First-principles data

the H3PO4-assisted aqueous reaction of H2O with the ring cluster Si(NH2)2NH(SiH2NH)3 (a model of silicon nitride) that breaks the Si–N bond of Si(NH2)2-NH (associative attack at 1 molar etchant, with 3 more water molecules included explicitly) was studied in r2SCAN-D4/SMD//B3LYP-D4 (remark: this method missed its lab check; in ωB97M-V/SMD it lies below a neighboring minimum, so is no barrier from that side), where its Gibbs energy of the fourth transition state relative to the separated reactants (H transfer, 25 °C) equals -35.8 kJ/mol.

Within ωB97M-V/SMD//B3LYP-D4, the aqueous cleavage of the Ge-N bond of GeF3-NHGe(OH)3 (a cluster model of the oxidised surface of a nitride of Ge) by F⁻ (3 further explicit waters, etchant at 1 mol/L, associative path) (remark: this method missed its lab check) is found to have a Gibbs energy of the fourth transition state relative to the separated reactants (Ge-N breaks, 25 °C) of -48.3 kJ/mol and a Gibbs energy of the product complex relative to the separated reactants (25 °C) of -81.2 kJ/mol.

the aqueous cleavage of the Si-N bond of Si(NH2)2(OH)-NHSiH3 (a cluster model of silicon nitride) by H3PO4 (4 further explicit waters, etchant at 1 mol/L, associative path) was studied in r2SCAN-D4/SMD//B3LYP-D4 (remark: this method missed its lab check; in ωB97M-V/SMD it lies below a neighboring minimum, so is no barrier from that side), where its Gibbs energy of the fourth transition state relative to the separated reactants (H transfer, 25 °C) equals -50.8 kJ/mol.

breaking of the Si-B bond in SiF3-BH3⁻ by OH⁻ in aqueous solution, with the anion as a cluster model of boron-doped silicon (associative attack at 1 molar etchant, with 3 more water molecules included explicitly) was studied in DLPNO-CCSD(T)/CBS//B3LYP-D4 plus ωB97M-V/SMD solvation (remark: this method missed its lab check; in ωB97M-V/SMD it lies below a neighboring minimum, so is no barrier from that side; continuum solvation is poor at so high a charge), where its Gibbs energy of the fourth transition state relative to the separated reactants (Si-B breaks, 25 °C) equals 3.1 kJ/mol.

HF-induced splitting of SiF3-N(CH3)SiH3 (SiCN model cluster) at its Si–N bond under aqueous conditions (associative attack at 1 molar etchant, with 3 more water molecules included explicitly) was studied in ωB97M-V/SMD//B3LYP-D4 (remark: this method missed its lab check), where its Gibbs energy of the fourth transition state relative to the separated reactants (Si-N breaks and H transfer, 25 °C) equals -6.3 kJ/mol and its Gibbs energy of the product complex relative to the separated reactants (25 °C) equals -78.2 kJ/mol.

Within ωB97M-V/SMD//B3LYP-D4, neutral Si–N hydrolysis of Si(NH2)2(OH)-NHSiH3 (Si3N4 cluster model) in water (pure water, 4 explicit water molecules added, via the associative pathway) (remark: this method missed its lab check; in ωB97M-V/SMD it lies below a neighboring minimum, so is no barrier from that side) is found to have a Gibbs energy of the fourth transition state relative to the separated reactants (H transfer, 25 °C) of 27.8 kJ/mol.

the cleavage of the Si–N bond in the silicon nitride model cluster Si(NH2)3-N(SiH3)2 by aqueous HF2⁻ in the presence of NH4⁺ (microsolvated by 3 additional H2O, c(preassociated etchant) = 1 mol/L, associative path) was studied in ωB97M-V/C-PCM//B3LYP-D4 (remark: this method missed its lab check), where its Gibbs energy of the fourth transition state relative to the separated reactants (Si-N breaks and H transfer, 25 °C) equals 31.2 kJ/mol and its Gibbs energy of the product complex relative to the separated reactants (25 °C) equals -53.4 kJ/mol.

the aqueous etch step in which HF2⁻ breaks the Si-O bond of the Al-silicate cluster SiF3-OAl(OH)2(H2O) (associative attack at 1 molar etchant, with 3 more water molecules included explicitly) was studied in r2SCAN-D4/SMD//B3LYP-D4 (remark: this method missed its lab check; includes the metal's uptake of water; the metal may hold too few waters; forms with a further bridge, which can be much lower, were left out), where its Gibbs energy of the fourth transition state relative to the separated reactants (Si-O breaks, 25 °C) equals -20.0 kJ/mol and its Gibbs energy of the product complex relative to the separated reactants (25 °C) equals -35.5 kJ/mol.